Calculated properties

| formula | symmetry | theory | k$_{film}$(248 nm) | thin-film refractive index (n) at λ = 248 nm |
|---|---|---|---|---|
| AuBa$_2$Cd$_5$ | Cmcm | r2SCAN, with independent particles | 1.79 | 1.05 |
| trirutile iron tellurate | - | r2SCAN with the gap of HSE06, with independent particles | 1.07 | 2.78 |
| Ni3ZnB2 | C2/m | r2SCAN, with independent particles | 2.06 | 2.22 |
| Ca5Sn3O | I4/mcm | r2SCAN, with independent particles | 1.60 | 1.48 |
| Cu$_2$In$_2$MgS$_5$ | C222$_1$ | r2SCAN with the gap of HSE06, with independent particles | 0.80 | 2.72 |
| HLa$_4$N$_3$ | R$\bar{3}$m | r2SCAN, with independent particles | 1.29 | 2.24 |
| PdSi$_3$Sr$_2$ | P6/mmm | r2SCAN, with independent particles | 1.86 | 1.63 |
| 1T-TiSe2 | P-3m1 | r2SCAN, with independent particles | 2.25 | 1.70 |
| Ge$_2$Ni$_2$Pu | I4/mmm | r2SCAN, with independent particles | 1.85 | 2.47 |
| Mg$_3$MnNi$_3$O$_8$ | R$\bar{3}$m | r2SCAN+U with the gap of HSE06, with independent particles | 0.54 | 2.22 |
| Ca$_3$IrO$_6$ | R$\bar{3}$ | r2SCAN with the gap of HSE06, with independent particles | 0.04 | 1.60 |
| 1T-RhTe2 | P-3m1 | r2SCAN+D4, with independent particles | 1.99 | 1.31 |